Computed values

Compound, Symmetry, System, Functional, Remark, Calculated band-gap energy [eV], experiment
Al1 Cu1 Ru1, "P-3m1, #164", -, HSE12, -, 0.00, -
MgZnS2, P-4m2, -, DD-r²SCANH, -, 4.51, -
Al1 Au2 Y1, "Fm-3m, #225", lattice fixed to that of YAu2In, HSE06, -, 0.00, -
ordered Sn0.125Ge0.125Si0.75, "Pm, #6", -, PBEsol, -, 0.00, -
ordered In0.8Al0.2N, "R3m, #160", -, r2SCAN, -, 0.30, -
Cd1 Hg1 S7 Zn5, "R3m, #160", -, optB88-vdW, -, 0.85, -
Al4 As4 Ga1 In1 P2, "Cm, #8", +1% (100) biaxial strain, LC-ωPBE, -, 6.40, -
C3 Si1 V2 Zr2, "Imm2, #44", lattice fixed to that of Zr2Ta2C3Si, r2SCAN, -, 0.00, -
Ru5 Si4 Ta1, "P4/mmm, #123", -0.75% (110) biaxial strain, r²SCAN+SOC, -, 0.00, -
Ni2 O1 Se1, "Fmmm, #69", -, HSE06, doubtful, 1.41, -
Cd1 N2 Si1, "I-42d, #122", "+2.4% (001) biaxial strain, out-of-plane dimension fixed", PBEsol, -, 1.56, -
B7 N5 P2, "I-4m2, #119", -, HSE06, -, 1.60, -
As6 Ga5 In1, "P-4m2, #115", -, mTASK, -, 1.23, -
Au1 Hf1 In1, "F-43m, #216", -, PBEsol, -, 0.37, -
Ga1 Ge1 Mn1, "P4/nmm, #129", -2.4% (100) biaxial strain, rVV10, -, 0.00, -
ordered Mg0.75Zn0.25Se, "Amm2, #38", -, r2SCAN, -, 2.65, -
rhombohedral KNbO3, -, -, HSE06, -, 3.69, -
S5 Te1 V2 Zr1, "P3m1, #156", -, HISS, -, 0.00, -
Sc2CH2, "P-3m1, #164", "+1% (0001) biaxial strain, out-of-plane dimension fixed", WC, -, 0.00, -
ordered Mg0.5Hg0.5Te, "P3m1, #156", under 2 GPa, PBEsol, -, 0.38, -
ordered Sn0.25Si0.75, "P3m1, #156", -0.75% (0001) biaxial strain, PBEsol, -, 0.00, -
half-Heusler TiPtGe, F-43m, -1.5% biaxial strain in the (110) plane, GW (G0W0@PBE), -, 1.19, -
MgY2Rh2, Immm, at 1.5 GPa, PBEsol, -, 0.00, -
CaYTeSe, R3m, -, HSE03, -, 0.00, -
CaSbO2Cl, P21/m, -, TASK, -, 4.66, -
SiSSe, Cmmm, at 8 GPa, HSE06+D3(BJ), -, 2.03, -
SiGe3Te4I4, P1, -, HSE12s, -, 0.87, -
Ge1 Hf3 O8, "Pmmm, #47", -, vdW-DF-cx, -, 1.37, -
Li1 Na2 S4 Sb1, "P-42m, #111", -, DSH+SOC, -, 6.07, -
Cl1 Cs2 H1 O1, "P21/m, #11", -, mTASK, -, 7.34, -
bismuthinite (Bi2S3), "Pnma, #62", +0.75% (100) biaxial strain, rVV10, -, 1.19, unstrained Bi2S3 (Pnma): band gap = 1.3 eV (298 K)
Pt1 S3 Te3 Zr2, "Cm, #8", -, vdW-DF3-opt1, doubtful: the gap is so narrow that the bands may be crossed or inverted, 0.08, -